Computed values

| formula | theory | remark | result |
|---|---|---|---|
| ErH2 deposited on AlP(001) | r2SCAN with HSE06 band edges | this method failed its lab check; 4f levels left out | electron barrier height 0.29 eV; hole barrier height 1.96 eV |
| Y2Si2O7(110) [C2/m] covered by TaP(103) [I41md] | r2SCAN+rVV10 with HSE06 band edges | this method failed a lab check: a barrier's change between two metals on one substrate | electron barrier height 2.25 eV; hole barrier height 4.37 eV |
| YOF(0001) [R-3m] covered by TaSb2(10-1) [C2/m] | r2SCAN+rVV10 with HSE06 band edges | this method failed a lab check: a barrier's change between two metals on one substrate | electron barrier height 4.03 eV; hole barrier height 2.63 eV |
| InF3(01-12) [R-3c] covered by Ti3Al(0001) [P63/mmc] | r2SCAN+rVV10 with HSE06 band edges | this method failed a lab check: a barrier's change between two metals on one substrate | electron barrier height -0.03 eV; hole barrier height 6.46 eV |
| Fm-3m TiN(100) on Pm-3m K3OI(110) | r2SCAN+rVV10 with HSE06 band edges | this method failed a lab check: a barrier's change between two metals on one substrate | electron barrier height 1.70 eV; hole barrier height 0.65 eV |
| YAu on H-terminated diamond(110) | r2SCAN with HSE06 band edges | this method failed its lab check | electron barrier height 4.47 eV; hole barrier height 0.83 eV |
| K2Se3(110) [Cmc21] covered by TiGe2(111) [Fddd] | r2SCAN+rVV10 with HSE06 band edges | this method failed a lab check: a barrier's change between two metals on one substrate | electron barrier height 0.75 eV; hole barrier height 0.73 eV |
| YRh5 deposited on GaN(0001) | r2SCAN with HSE06 band edges | this method failed its lab check | electron barrier height 1.13 eV; hole barrier height 2.03 eV |
| HfMo2 deposited on 3C-SiC(110) | r2SCAN with HSE06 band edges | this method failed its lab check | electron barrier height 0.27 eV; hole barrier height 1.95 eV |
| ScAl3N4(010) [Cm] [wurtzite (11-20)] covered by MnAl(001) [P4/mmm] | r2SCAN+rVV10 with HSE06 band edges | this method failed a lab check: a barrier's change between two metals on one substrate | electron barrier height 2.10 eV; hole barrier height 2.94 eV |
| ZrO2(001) [P42/nmc] covered by Nb2C(100) [Pnma] | r2SCAN+rVV10 with HSE06 band edges | this method failed a lab check: a barrier's change between two metals on one substrate | electron barrier height 1.10 eV; hole barrier height 4.60 eV |
| Ga2O3(100) [C2/m] covered by Li(110) [Im-3m] | r2SCAN+rVV10 with HSE06 band edges | this method failed a lab check: a barrier's change between two metals on one substrate | electron barrier height -0.10 eV; hole barrier height 4.26 eV |
| BaZrO3(100) [Pm-3m] covered by ErSb(100) [Fm-3m] | r2SCAN+rVV10 with HSE06 band edges | this method failed a lab check: a barrier's change between two metals on one substrate; 4f levels left out | electron barrier height 0.24 eV; hole barrier height 4.44 eV |
| VN(100)–MoSe2 monolayer interface | r2SCAN+rVV10 with HSE06 band edges | this method failed a lab check: a barrier's change between two contacts, against spectra | electron barrier height 0.348 eV; hole barrier height 1.457 eV |
| TaAl3 on InP(001) | r2SCAN with HSE06 band edges | this method failed its lab check | electron barrier height 0.28 eV; hole barrier height 1.05 eV |
| diamond-structured C(110)–Ir(111) interface | r2SCAN+rVV10 with HSE06 band edges | - | electron barrier height 4.08 eV |